orthorhombic C37W35 (111) (space group Amm2, No. 38) | DFT (r2SCAN) | surface energy γ 3.70 J/m2
orthorhombic Ba2HLuO5Zr (space group Pmma, No. 51) | DFT (r2SCAN) | E_form -3.12 eV atom⁻¹
orthorhombic O48Ti21W2 (space group P222, No. 16) | r2SCAN+U | E_form -3.16 eV atom⁻¹
tetragonal BiNi4Ta (space group P4/nmm, No. 129) | DFT (r2SCAN) | E_form -0.22 eV atom⁻¹
tetragonal silicon ditelluride (space group I-4, No. 82) | DFT (r2SCAN) | E_form -0.07 eV atom⁻¹
cubic tellurium dioxide (space group Ia-3, No. 206), carriers: electrons | HSE06 with spin-orbit coupling where it matters, at 300 K | n-type DOS effective mass m_d* at the HSE06 level 0.40 m_e
rhombohedral Al3Cr3F30Y4 (space group R-3, No. 148) | DFT (r2SCAN) | bulk elastic modulus 18 GPa
orthorhombic BaN4Si2Sr (space group Pbcm, No. 57), gap: HSE06 | the Bethe-Salpeter equation (on r2SCAN's bands) | lowest singlet exciton binding energy from the Bethe–Salpeter equation 0.414 eV | E(S_1) − E(T_1) 70.5 meV
tetragonal Li2O5Sc2Sr3Te2 (space group I4/mmm, No. 139) | DFT (r2SCAN) | shear modulus 47 GPa | Young's modulus 116 GPa
Ru2AlSi2 (space group P4/mmm) | DFT (r2SCAN) | volumetric mass density 6.79 g/cc | E_compound − E_competing phases 29 meV per atom | cohesion energy 5.78 eV atom⁻¹ | N(E_F) 0.35 per eV per atom
tetragonal Be2GeP4Si (space group I-4, No. 82) | DFT (r2SCAN) | magnetic moment per atom 0.00 μ_B/atom
cubic Cd3S4Zn (space group P-43m, No. 215) | DFT (r2SCAN) | V/N 23.8 Å^3/atom
Ag3Ga4O8 (space group R-3m) | DFT (r2SCAN) | shear modulus 38 GPa | Young's modulus 104 GPa
rhombohedral B2O6SrZr (space group R-3, No. 148) | DFT (r2SCAN) | volumetric mass density 4.02 g/cc | cohesion energy 6.86 eV atom⁻¹
BaSrTa2O7 (space group Immm) | an optimally tuned hybrid with spin-orbit coupling | theoretical band gap 4.41 eV
orthorhombic Ir3O10Sn2 (100) (space group Cmmm, No. 65), slab: large | BEEF-vdW, on RPBE's structures | adsorption energy ΔE_O calculated with the BEEF-vdW functional 2.91 eV | ΔE_OOH* (BEEF-vdW) 3.52 eV | BEEF-vdW adsorption energy difference E_ads(O) − E_ads(OOH) -0.61 eV
triclinic PbFe7(SO4)8(OH)7·H2O (space group P1, No. 1), elements: metals | r2SCAN+U+rVV10 | minimum anti-site pair energy 0.46 eV
rhombohedral LuNaTe2 (10-14) (space group R-3m, No. 166) | band alignment in G0W0 (on r2SCAN's bands) (remark: about 1.9 eV less on a face of like energy) | E_vac − E_VBM at the G0W0 level 5.82 eV | electron affinity χ of the lowest-energy surface from G_0W_0 3.34 eV
Cd5(BO3)2F4 (space group P21/c) | hybrid DFT (HSE06) | theoretical minimum direct band gap 3.60 eV | theoretical SOC-corrected band gap 3.54 eV | volumetric mass density 5.72 g/cc | E_compound − E_competing phases 6 meV per atom
pyrochlore O13Pb4Ru4 | DFT (r2SCAN) | maximum magnetic moment on an individual atom 1.06 μB | μ_0M_s 0.00 T | absolute spin polarisation at the Fermi level 0.00 % | lowest energy among non-FM spin configurations, referenced to FM -130.9 meV per magnetic atom
rhombohedral Au3Ir3NiPt3 (space group R-3m, No. 166) | DFT (r2SCAN) | V/N 15.2 Å^3/atom
triclinic B8Cu16Ga7PS31Sn (space group P1, No. 1) | r2SCANh | magnetic moment per atom 0.00 μ_B/atom
Ba3ZnO (space group I4/mcm), (100) surface | DFT (r2SCAN) | adsorption energy of intact NH3 (r²SCAN) -0.55 eV
tetragonal AcAsBa2O8Zr3 (space group P4mm, No. 99) | DFT (r2SCAN) | E_form -3.31 eV atom⁻¹